DFT results

HSE gives tetragonal ordered Mg₀.₄Hg₀.₆Te [I-4m2, No. 119] ((001) in-plane biaxial strain of -0.8%) a calculated VBM–CBM gap of 1.05 eV.
r²SCAN predicts that trigonal Cs₂IrF₆ [P-3m1, No. 164] has a calculated VBM–CBM gap of 0.55 eV.
GGA-PBEsol predicts that rhombohedral Co₃Pt₂Ni₃ [R3m, No. 160] has a calculated VBM–CBM gap of 0.00 eV.
r²SCAN gives MnPtPdSn [F-43m] (at 4 GPa) a calculated VBM–CBM gap of 0.00 eV.
HSE06+D3(BJ) predicts that rhombohedral ZnSe [R-3m, No. 166] has a calculated VBM–CBM gap of 2.86 eV. Experiment gives ZnSe (F-43m) a band gap of 2.71 eV (direct).
HSE gives monoclinic Cd₂TaN₃ [C2/m, No. 12] (+2.4% strain applied along the [100] axis) a calculated VBM–CBM gap of 2.19 eV.
GW (G₀W₀@r2SCAN) predicts that tetragonal NbVO₅ [P4/nmm, No. 129] (+1% strain applied along the [001] axis) has a calculated VBM–CBM gap of 3.25 eV.
LDA gives hexagonal CrC₂ [P6/mmm, No. 191] (in the CrB₂ lattice) a calculated VBM–CBM gap of 0.00 eV.
BEEF-vdW gives monoclinic PbSi₆CGe₆ [Cm, No. 8] ((001) in-plane biaxial strain of -0.5%) a calculated VBM–CBM gap of 0.00 eV.
r2SCAN+D3(BJ) gives trigonal In₄Ga₂Te₃Se₃ [P3m1, No. 156] a calculated VBM–CBM gap of 0.67 eV.
HSE06@PBE gives scheelite-type NaO₄I ((001) in-plane biaxial strain of +1%) a calculated VBM–CBM gap of 3.93 eV.
GGA-PBEsol predicts that monoclinic CdHg₃Mg₄S₂Se₆ [Cm, No. 8] has a calculated VBM–CBM gap of 0.28 eV.